With vdW-DF-cx, we obtain for As2S2Se [R-3m] a volume of 21.4 Å³ per atom.